Calculated properties

[r2SCAN meta-GGA] MgCsH3 (space group R-3m): net magnetic moment = 0.00 μB/atom
[r2SCAN meta-GGA] Gd2CI (space group P6_3/mmc): net magnetic moment = 3.69 μB/atom
[HSEsol] Zn4SeS3 (space group Pmn2_1): net magnetic moment = 0.00 μB/atom
[r2SCAN meta-GGA] Zr5Sc2O13 (space group R3): net magnetic moment = 0.00 μB/atom
[r2SCAN meta-GGA] Sc4Ca3O9 (space group R32): net magnetic moment = 0.00 μB/atom
[r2SCAN+rVV10] GdH2Cl (space group R-3m): net magnetic moment = 0.00 μB/atom
[r2SCAN meta-GGA] AlFeHf (space group Amm2) (remark: the magnetic order is undecided): net magnetic moment = 0.00 μB/atom
[r2SCAN meta-GGA] NdCaNaF6 (space group P3) (remark: 4f moments left out): net magnetic moment = 0.00 μB/atom
[r2SCAN meta-GGA] InHgAc (space group C2/m): net magnetic moment = 0.00 μB/atom
[r2SCAN meta-GGA] GePo2O6 (space group P2_1/c): net magnetic moment = 0.00 μB/atom
[r2SCAN meta-GGA] Sr6ScAl(BO3)6 (space group R-3): net magnetic moment = 0.00 μB/atom
[r2SCAN meta-GGA] CuRh2Th (space group P4/mmm): net magnetic moment = 0.00 μB/atom